rev-vdW-DF2 gives L12-ordered CrPt3 a bulk modulus of 248 GPa.
SevenNet-l3i5 (machine-learned potential) gives Co5Cu2Ni3 in Amm2 a bulk modulus of 215 GPa.
MACE-MPA-0 (machine-learned potential) predicts that Ca2Pd2Zn in Immm has a bulk modulus of 57 GPa.
MACE-MPA-0 (machine-learned potential) gives Co2FeHf3 in P-3m1 a bulk modulus of 142 GPa.
PET-OMat-S (machine-learned potential) gives Al5As5GaSe in P1 a bulk modulus of 78 GPa.
GGA-PBEsol gives In2ZnZr3 in P4/mmm a bulk modulus of 107 GPa.
GGA-PBEsol gives MgNa2S4Si in I-42m (using the Na2MgGeS4 cell parameters) a bulk modulus of 32 GPa.
PET-OMat-S (machine-learned potential) predicts that AsBa2GeSb in P2_1/m has a bulk modulus of 25 GPa.